Computed values

* LaZnGeO (space group P4/nmm): DFT-r2SCAN electric field gradient V_zz at La 8.52 ×10²¹ V/m², quadrupole asymmetry parameter for lanthanum 0.00, magnitude of the La quadrupole coupling constant 42.4 MHz, highest-frequency La NQR line 9.09 MHz, electric field gradient V_zz at Ge -0.75 ×10²¹ V/m², quadrupole asymmetry parameter for germanium 0.00
* C3S2Sc6 (space group C2/m): DFT-r2SCAN electric field gradient V_zz at S 0.04 ×10²¹ V/m²
* Y2SnSe4 (yttrium tin selenide) (space group Fd-3m): r²SCAN+rVV10 electric field gradient V_zz at Y -2.37 ×10²¹ V/m², quadrupole asymmetry parameter for yttrium 0.00, electric field gradient V_zz at Sn 0.00 ×10²¹ V/m², electric field gradient V_zz at Se 10.3 ×10²¹ V/m², quadrupole asymmetry parameter for selenium 0.00
* FeZrF6 (iron zirconium fluoride) (space group Immm): r²SCAN+U electric field gradient V_zz at Fe 20.9 ×10²¹ V/m², quadrupole asymmetry parameter for iron 0.05, electric field gradient V_zz at Zr -1.47 ×10²¹ V/m², quadrupole asymmetry parameter for zirconium 0.03, magnitude of the Zr quadrupole coupling constant 6.24 MHz, highest-frequency Zr NQR line 1.87 MHz